Calculated properties

DFT (PBEsol) predicts that rhombohedral HgB₂TiO₆ [R3̄, No. 148] (biaxial ε∥ = +0.75%, (0001) plane) has an energy relative to the unstrained cell of 0.963 meV/atom and a mean in-plane stress, positive in tension of 2.188 GPa.
MACE-MPA-0 (machine-learned potential) predicts that monoclinic Zr₃Si₃N₈ [C2, No. 5] has a shear modulus (Hill average) of 57.86 GPa, a Young's modulus (Hill average) of 152.7 GPa, a Poisson's ratio (Hill average) of 0.320, a longitudinal speed of sound in a polycrystal of 6.904 km/s, a transverse speed of sound in a polycrystal of 3.554 km/s and an elastic Debye temperature of 515.1 K.